DFT (PBEsol) predicts that ordered InSb$_{0.75}$P$_{0.25}$ (P$\bar{4}$3m) has an energy of mixing from InP and InSb in the F-43m structure of 33.26 meV/atom.